Compound, Space group, Case, Theory, Remark, Initial-state Mo 3d core-level binding energy shift relative to the pristine crystal for an atom 3.6 Å from the defect center (higher value of 2 inequivalent site types at that distance) [eV], "Initial-state S 2p core-level binding-energy shift relative to the perfect crystal, averaged over 2 atoms 4.1 Å from the defect center [eV]", "Initial-state S 2p core-level binding-energy shift relative to the perfect crystal, averaged over 2 atoms 4.2 Å from the defect center [eV]", "S 2p initial-state CLS (binding-energy scale, perfect-crystal reference) of one atom at a distance of 4.7 Å from the defect centre [eV]", "Initial-state S 2p core-level binding-energy shift relative to the perfect crystal, averaged over 2 atoms 5.1 Å from the defect center [eV]", "S 2p initial-state CLS (binding-energy scale, perfect-crystal reference) of one atom at a distance of 5.2 Å from the defect centre [eV]"
2H-MoS2, P63/mmc, "F on S's site next to P on S's site, 2H polytype, at the measured lattice, charge 0", r²SCAN, "such values missed their lab check, which had only other elements", 0.35, 0.09, -0.07, 0.08, 0.17, -0.12